Computed values

| Compound | Symmetry | System | Functional | N(E) within ~0.2 eV of E$_F$ [states/eV per atom] | Maximum local spin moment [μ_B] | Highest atom-resolved orbital moment m$_L$ in absolute value [μ_B] | Energy per atom referenced to the Pm$\bar{3}$m structure [meV atom⁻¹] |
|---|---|---|---|---|---|---|---|
| PuS | P6$_3$/mmc | atoms initially in the NiAs-type arrangement | PBEsol+SOC | 2.630 | 4.925 | 2.202 | -72.67 |